First-principles data

## Hg₃Cd₂Te₅ (R3m)
Stillinger-Weber (force field) results
arithmetic mean of the Voigt and Reuss shear moduli: 16.51 GPa
polycrystalline Young's modulus (Hill): 43.85 GPa
elastic tensor component C11: 66.61 GPa
elastic tensor component C12: 31.53 GPa
elastic tensor component C13: 29.20 GPa
elastic tensor component C33: 68.79 GPa

## B₂Al₂N₃As (Cmm2)
LDA results
remark: doubtful: it includes the strain energy of another functional's geometry
formation energy from the elements: -0.52 eV per atom

## In₃Ag₃Te₅Se (Cm)
PET-OMAD-S (machine-learned potential) results
compression modulus: 57 GPa

## Zr₂SiAsTe₂ (P4̄m2), under biaxial strain of +2.25% in the (001) plane, other dimensions fixed
r²SCAN+D3(BJ) results
lowest optical phonon frequency at Γ (imaginary shown as negative): 65.08 cm⁻¹

## AlMn₂Mo (Fm3̄m)
PET-OMat-S (machine-learned potential) results
formation energy from the elements: -0.22 eV per atom

## Y₂Cu₂GeSn (P6̄m2), with the lattice vectors of La₂Cu₂GeSn
SevenNet-l3i5 (machine-learned potential) results
remark: without LO-TO splitting
ω_max(Γ): 190 cm⁻¹

## TlSe-type GaInTe₂ (I4/mcm), (110) biaxial strain, ε = -1%
PBEsol results
remark: without LO-TO splitting
ω_max(Γ): 220 cm⁻¹

## BiLa₃O₆ (R3̄)
r²SCAN results
lattice parameter a: 10.25 Å
unit-cell parameter c: 11.95 Å
density: 6.609 g/cc
mean NN distance: 2.376 Å
average distance from Bi to its 6 nearest neighbors: 2.386 Å

## Cd₂SrRb₂S₄ (C2/m), (001) biaxial strain, ε = -2%
DD-RSH-CAM results
computed E_gap: 3.71 eV

## HgCdBeS₃ (Cm)
HSE06 results
computed E_gap: 1.84 eV

## Al₂RhRu₂Ti (Cmmm)
r²SCAN results
maximum first-shell Ru–neighbour separation r_max: 2.622 Å

## MoRe₂S₅Te (Cm)
BEEF-vdW results
remark: doubtful: the cell and its end members may not have kept one structure
mixing enthalpy with respect to Cm Mo₃S₅Te and Cm Re₃S₅Te: 3.850 meV per atom